crystal & space group & system & theory & remark & result \\
\hline
reaction RhF4⁺(g) → RhF3⁺(g) + F(g) & - & - & ωB97M-V//ωB97X-D3(BJ) & not checked against measurements; a ground state's spin is unsure & dissociation energy at 0 K 1.82 eV \\
wurtzite GaN & P63mc & Ga on N's site, charge -1, spin 1/2, about Cs symmetry, nucleus: N with 4 Ga at 1.91 to 1.98 Å, 3.27 Å from the atom with the most spin & HSE06 hybrid DFT & - & principal ¹⁴N hyperfine value (smallest in size) 7.71 MHz; principal ¹⁴N hyperfine value (middle in size) 7.76 MHz; principal ¹⁴N hyperfine value (largest in size) 12.1 MHz; core-polarization part of the isotropic ¹⁴N hyperfine coupling -1.27 MHz \\
amorphous SiO2 with 4.1 OH per nm² & - & etch step (*O)3Si(OH) + H2O(g) + NH3(g) → (*O)2Si(OH)2 + *OH + NH3(g) (H2O breaking the Si-O back bond, with NH3 as the proton's relay), at the Si that starts bonded to O at 1.59, O at 1.62, O at 1.64 and O at 1.65 Å, whose 1.62 Å bond breaks, 1.45 nm² cell & RPBE//r2SCAN+rVV10 & r2SCAN+rVV10 missed its lab check on barriers; a better way to the gas may need less; one patch of a glass that a learned potential made; one site of one small amorphous model; the saddle covers only part of the step; the surface is metastable, as it has a lower form & overall barrier (largest rise from any state to a later one, desorption included) 1.65 eV \\
interstitial H in the near-interface region of the Al2O3/GaN(0001) system & - & 5.1 Å from interface 2 toward the GaN bulk, N-polar GaN(000-1) in contact with Al2O3, +1 charge state bonded to 1 N, -1 charge state bonded to 3 Ga & HISS & one site in one model; one charge is only metastable; the same calculation in HSE06 missed its lab check & transition level above valence band of GaN (+1/0) 4.62 eV \\
otherwise H-covered Si(001)-2×1 & - & reaction Si2H6(g) → SiH3* + SiH3* (dissociative adsorption; SiH3 goes to the Si atom and SiH3 to the Sn atom) at the two atoms of one dimer (bare Si and bare Sn), 2.36 nm² cell & HSE06-D3(BJ)//r2SCAN+rVV10 with a CCSD(T) cluster correction & r2SCAN+rVV10 missed its lab check on barriers; one fragment hasn't reached its own site; other bonds change too & reverse barrier 0.51 eV \\
Pbca-Hf0.5Zr0.5O2 (antipolar orthorhombic polymorph) & - & epitaxially strained to the (001) plane of the polar phase at -1% biaxial strain, in its own lowest-energy orientation, single Hf16Zr16O64 SQS & r2SCAN+rVV10 & - & volume per cation site 32.99 Å³; mean in-plane stress (positive if tensile) -3.2 GPa \\
gas-phase dissociative ionization e⁻ + InH2(tBu) → InH2⁺ + tBu + 2 e⁻ & - & - & CCSD(T)//ωB97X-D3(BJ) & not checked against measurements & thermochemical threshold energy at 0 K 8.98 eV \\
gaseous GeH(GeH3) & - & name: (germyl)hydridogermanium & ωB97X-D3(BJ) & - & Hirshfeld charge on the central Ge atom 0.17 e; Hirshfeld charge on the lone H on the central Ge -0.09 e; Hirshfeld charge on the germyl ligand -0.08 e \\
hydroxylated m-ZrO2(-111) at a bridging OH coverage of 4.5 nm⁻² & - & surface O atom (bonded to H and Zr; accepting an H bond from O; 0.8 Å above the adsorbate-free surface's top heavy atom) beside intact adsorbed EtOH, θ = 0.75 nm⁻² & r2SCAN+rVV10 & a bond of the surface opens & bond length O-H 0.96 Å; bond length O-Zr 2.13 Å; hydrogen-bond length from H to its acceptor (accepted from O) 1.47 Å \\
rupture of the silicon–oxygen bond of the low-k organosilicate model compound Si(CH3)2(OH)-OSi(OH)3 by the HF2⁻ anion in an aqueous medium & - & 3 additional explicit water molecules, 1 M etchant, direct pathway without adduct formation & ωB97M-V/SMD//B3LYP-D4 & this method missed its lab check & electronic energy of the reactant complex relative to the separated reactants -73.9 kJ/mol; electronic energy of the transition state relative to the separated reactants (Si-F forms, Si-O breaks and H transfer) 19.2 kJ/mol; electronic energy of the product complex relative to the separated reactants -69.0 kJ/mol \\
the first transition state in the aqueous oxidation of the Ge-Si bond of GeH3-SiH3 (a cluster model of SiGe) by HO2⁻ & - & 3 further explicit waters, etchant at 1 mol/L, multistep oxidation; at this point: Si-O forms & B3LYP-D4/C-PCM & - & Ge-Si distance (bond to the leaving group) 2.384 Å; magnitude of the imaginary frequency 55 cm-1 \\
porous OSG low-k dielectric (SiCOH) with Si:CH3 = 3:2 (represented by Si27C18O45H54) & - & one CO molecule, most stable site in a single supercell, center 3.03 Å from the nearest unperturbed host atom, shortest guest–host distance d(O–H) = 2.77 Å & r2SCAN on r2SCAN+rVV10 geometries & not checked against measurements; the glass is a bond-switching model & solution energy (from the free gas, negative if bound) -0.12 eV \\
gas-phase dissociation Cu(OH)(dmap)⁻ (rearranged) → Cu(OH) + dmap⁻ & - & dmap: 1-dimethylamino-2-propoxo & ωB97M-V//ωB97X-D3(BJ) & not checked against measurements; the double hybrid and the other functionals disagree & dissociation energy at 0 K 3.24 eV \\
a 3-atom W cluster on bare GaAs(110) & - & lowest form found, including any reaction with the surface & rev-vdW-DF2 & the same calculation in r2SCAN+rVV10 missed its lab check; it reacts with the surface, and a lower structure may well be missing & binding energy per atom against isolated adatoms (positive if bound) 1.65 eV; energy per atom relative to the bulk metal 2.42 eV; binding energy per atom against free atoms (positive if bound) 6.31 eV \\
Ge-Sn bond breaking by HF2⁻(aq) in GeSn modeled as a GeH2(OH)-SnH3 cluster & - & 3 additional explicit water molecules, 1 M etchant, direct pathway without adduct formation & ωB97M-V/SMD//B3LYP-D4 & this method missed its lab check & gas-phase electronic part of the Gibbs energy barrier at 25 °C -49.1 kJ/mol; continuum solvation part of the Gibbs energy barrier at 25 °C 97.7 kJ/mol; zero-point part of the Gibbs energy barrier at 25 °C 2.4 kJ/mol; thermal enthalpy part of the Gibbs energy barrier at 25 °C -1.5 kJ/mol; entropic (-TΔS) part of the Gibbs energy barrier at 25 °C 56.0 kJ/mol \\
gas-phase DEA pathway of GeH(NH2) with GeH⁻ as the ionic fragment and NH2 as the neutral fragment & - & - & ωB97M-V//ωB97X-D3(BJ) & not checked against measurements & thermochemical threshold energy at 0 K 2.68 eV \\
Si(100)-(2×1) with the dangling bond of every dimer atom saturated by one H & - & Br atom (bonded to Si of the surface; one of 2 alike) of reacted Br2 (split into 2 × Br (on Si)), θ = 0.85 nm⁻² & PBEsol ΔSCF on r2SCAN+rVV10 geometries & not checked against measurements; other products may be lower & core-level Br 3d5/2 binding-energy shift (relative to Br bonded to Br in gaseous Br2) -3.43 eV \\
Ge-substituted ZnO (P63mc, Zn-site dopant fraction 6.25%, dopant concentration 2.6×10²¹ cm⁻³) & - & periodically doped with neutral impurities, r2SCAN cell parameters from before doping, excluding SOC & r2SCAN meta-GGA & not checked against measurements & shift of the valence band edge on doping (aligned at the host's cores) 0.144 eV; spectral weight kept by the valence band edge 63 %; share of the valence band edge on Ge 0.0 % \\
an isolated pair of neutral P and Ru atoms & - & lowest electronic state found, relative to the separate atoms & scalar-relativistic MP2 & not checked against measurements & interaction energy (0.5 Å apart) 1224.8 eV; interaction energy (0.6 Å apart) 702.0 eV; interaction energy (0.7 Å apart) 427.4 eV; interaction energy (0.8 Å apart) 266.7 eV; interaction energy (0.9 Å apart) 165.2 eV; interaction energy (1 Å apart) 99.70 eV \\
clean a-InGaZnO4 slab & - & C atom (bonded to O and Co; C-O 1.14 Å, C-Co 1.76 Å; one of 5 alike) of intact adsorbed dicobalt hexacarbonyl tert-butylacetylene, θ = 0.86 nm⁻² & r2SCAN ΔSCF on r2SCAN+rVV10 geometries & not checked against measurements; one small patch, and a learned potential made the glass & initial-state part of the C 1s shift (relative to C bonded to O and Co in gaseous CCTBA) 0.69 eV \\
gaseous Si(nBu)Cl3 & - & name: butyltrichlorosilane & ωB97M-V without VV10//ωB97X-D3(BJ) & - & dipole moment 2.25 D \\
amorphous In-Ga oxide (In:Ga = 3:1) & - & O atom (bonded to 4 In; 2.87 Å from the defect) at an O vacancy holding one H (charge +1; as H on metal; the missing O was bonded to 4 In; nearest metals In at 2.1 Å, In at 2.2 Å, In at 2.3 Å, In at 3.0 Å and Ga at 3.3 Å) & HSE06 on r2SCAN geometries & such values missed their lab check; a learned potential made the glass & quadrupole coupling C_Q of ¹⁷O 2.88 MHz \\
bare, unpassivated (001) surface of the C54 polymorph of TiSi2 & - & O atom (bonded to 2 H, and to Ti of the surface) of intact adsorbed H2O, θ = 0.64 nm⁻² & r2SCAN+rVV10 & the thin slab distorts; the surface is metastable, as it has a lower form & bond length O-H 0.97 Å; bond length O-Ti (to the surface) 2.20 Å; height above the adsorbate-free surface's top heavy atom 2.2 Å \\
isolated system of one neutral helium atom and one neutral cobalt atom & - & head-on impact, CM-frame energies, lowest electronic state obtained & scalar-relativistic PBE0 & not checked against measurements & distance of closest approach (at 1000 eV) 0.2203 Å; distance of closest approach (at 3000 eV) 0.1198 Å \\